formula & symmetry & theory & result \\
\hline
Ca$_{5}$Zn$_{4}$In & P4/mmm & DFT-r2SCAN & field gradient Vzz (In) -7.44 ×10²¹ V/m²; field gradient's asymmetry (In) 0.00; quadrupole coupling size (In) 139 MHz; highest NQR line (In) 23.1 MHz \\
Ba$_{5}$SrIn$_{6}$ & Immm & DFT-r2SCAN & field gradient Vzz (Sr) 2.88 ×10²¹ V/m²; field gradient's asymmetry (Sr) 0.50; quadrupole coupling size (Sr) 21.2 MHz; highest NQR line (Sr) 3.47 MHz \\
tricopper silicide & Pmmn & DFT-r2SCAN & field gradient Vzz (Si) 0.86 ×10²¹ V/m²; field gradient's asymmetry (Si) 0.72 \\
Co$_{2}$Pd$_{6}$Cu & P$\bar{6}$m2 & DFT-r2SCAN & field gradient Vzz (Co) -0.76 ×10²¹ V/m²; field gradient's asymmetry (Co) 0.00; quadrupole coupling size (Co) 7.71 MHz; highest NQR line (Co) 1.65 MHz; field gradient Vzz (Cu) -1.56 ×10²¹ V/m²; field gradient's asymmetry (Cu) 0.00 \\
NaAcOCl$_{2}$ & P4/nmm & DFT-r2SCAN & field gradient Vzz (Na) -0.79 ×10²¹ V/m²; field gradient's asymmetry (Na) 0.00; quadrupole coupling size (Na) 1.97 MHz; highest NQR line (Na) 0.987 MHz; field gradient Vzz (Ac) 21.3 ×10²¹ V/m²; field gradient's asymmetry (Ac) 0.00 \\
Sc$_{2}$CoGe$_{2}$ & C2/m & DFT-r2SCAN & field gradient Vzz (Co) 5.01 ×10²¹ V/m²; field gradient's asymmetry (Co) 0.81; quadrupole coupling size (Co) 50.9 MHz; highest NQR line (Co) 10.2 MHz \\
Nb2Cr3Mn & R-3m & DFT-r2SCAN & field gradient Vzz (Nb) -0.75 ×10²¹ V/m²; field gradient's asymmetry (Nb) 0.04; quadrupole coupling size (Nb) 5.83 MHz; highest NQR line (Nb) 0.971 MHz; field gradient Vzz (Cr) -1.78 ×10²¹ V/m²; field gradient's asymmetry (Cr) 0.89 \\
La$_{2}$OS$_{2}$ & P2$_{1}$/c & DFT-r2SCAN & field gradient Vzz (O) -0.72 ×10²¹ V/m²; field gradient's asymmetry (O) 0.33; quadrupole coupling size (O) 0.448 MHz; highest NQR line (O) 0.132 MHz \\
ErCoSi$_{2}$ & Cmcm & DFT-r2SCAN & field gradient Vzz (Co) -0.65 ×10²¹ V/m²; field gradient's asymmetry (Co) 0.65; quadrupole coupling size (Co) 6.59 MHz; highest NQR line (Co) 1.35 MHz \\
Sr2CdTeO6 & P21/c & DFT-r2SCAN & field gradient Vzz (Sr) -4.80 ×10²¹ V/m²; field gradient's asymmetry (Sr) 0.38; quadrupole coupling size (Sr) 35.4 MHz; highest NQR line (Sr) 5.82 MHz; field gradient Vzz (Cd) -1.27 ×10²¹ V/m²; field gradient's asymmetry (Cd) 0.86 \\
Mn$_{3}$Ta$_{2}$O$_{8}$ & I4$_{1}$/a & r²SCAN+U & field gradient Vzz (Ta) 20.7 ×10²¹ V/m²; field gradient's asymmetry (Ta) 0.25; quadrupole coupling size (Ta) 1584 MHz; highest NQR line (Ta) 337 MHz \\
Cs$_{3}$RbNp$_{2}$Se$_{6}$ & C2/m & r²SCAN+rVV10 & field gradient Vzz (Rb) 5.98 ×10²¹ V/m²; field gradient's asymmetry (Rb) 0.93; quadrupole coupling size (Rb) 19.3 MHz; highest NQR line (Rb) 11.0 MHz \\
Lu$_{2}$CBr$_{2}$ & R$\bar{3}$m & r²SCAN+rVV10 & field gradient Vzz (Lu) 2.87 ×10²¹ V/m²; field gradient's asymmetry (Lu) 0.00; quadrupole coupling size (Lu) 242 MHz; highest NQR line (Lu) 52.0 MHz; field gradient Vzz (C) 0.113 ×10²¹ V/m²; field gradient's asymmetry (C) 0.00 \\
HfNbC$_{2}$ & R$\bar{3}$m & DFT-r2SCAN & field gradient Vzz (Hf) 3.32 ×10²¹ V/m²; field gradient's asymmetry (Hf) 0.00; quadrupole coupling size (Hf) 271 MHz; highest NQR line (Hf) 58.0 MHz; field gradient Vzz (Nb) -2.35 ×10²¹ V/m²; field gradient's asymmetry (Nb) 0.00 \\
Hf$_{3}$PdCu$_{2}$Al$_{3}$ & P$\bar{6}$2m & DFT-r2SCAN & field gradient Vzz (Al) 0.55 ×10²¹ V/m²; field gradient's asymmetry (Al) 0.93; quadrupole coupling size (Al) 1.96 MHz; highest NQR line (Al) 0.525 MHz \\
Ag$_{6}$GaAl$_{5}$ & C2/m & DFT-r2SCAN & field gradient Vzz (Ga) 2.28 ×10²¹ V/m²; field gradient's asymmetry (Ga) 0.87; quadrupole coupling size (Ga) 9.44 MHz; highest NQR line (Ga) 5.28 MHz \\